Calculated properties

spinel MgIn2O4 (space group No. 227); PBEsol; crystallographic density D_x: 5.890 g/cc; mean nearest-neighbour (NN) spacing: 2.076 angstrom; unit cell dimension a: 8.951 angstrom; average distance from the Mg site to its 4 nearest neighbors: 2.032 angstrom; vs experimental value: a = 8.828 Å (spinel)
Bi2 Pb1 Sn1 (space group No. 187); PET-MAD-S 1.6 (machine-learned potential); elastic modulus C11: 47.74 GPa; elastic modulus C12: 58.94 GPa; elastic modulus C13: 10.08 GPa; elastic modulus C33: 93.80 GPa; elastic modulus C44: 6.30 GPa
K1 Sb1 Se2 (space group No. 13), +4.5% strain along the [001] axis, no transverse cell relaxation; PBE; hole effective mass m_h* harmonically averaged over directions: 1.626 m0; strain energy E_s: 7.951 meV atom⁻¹; applied uniaxial stress (σ > 0 for tension): 1.598 GPa
Mo1 Nb1 W2 (space group No. 10); SevenNet-0 (machine-learned potential); E_f: -0.16 eV atom⁻¹
ordered Ti0.25Zr0.75O2 (space group No. 10); MACE-MPA-0 (machine-learned potential); E_f: -3.38 eV atom⁻¹
CsCl-type CsI (space group No. 221); HSEsol; computed minimum direct energy gap: 4.625 eV; vs experimental value: band gap = 6.3 eV (B2 (CsCl-type))
cubic SrSnO3 (space group Pm-3m); PBE; E_f: -2.17 eV atom⁻¹
Lu3 Pb1 S4 (space group No. 221); r²SCAN; compression modulus: 90 GPa
Hg1 Se6 Zn5 (space group No. 6), biaxial ε_∥ = +1%, (001) plane; PBEsol+D3(BJ); computed bandgap: 0.56 eV
Al3 Co1 Cu1 (space group No. 156); PBE; ρλ product along [001]: 24.47 10⁻¹⁶ Ω m²
Pt6BiSb (space group I4mm); PET-OMAD-S (machine-learned potential); wavenumber of the lowest-lying optical phonon at the Brillouin zone centre (negative if imaginary): 44.19 1/cm
Al2 As2 Sc2 Ta1 V1 (space group No. 6), pressure: 1.5 GPa; PBE; mean density of states in a window of roughly ±0.2 eV centred on E_F: 0.352 states/eV per atom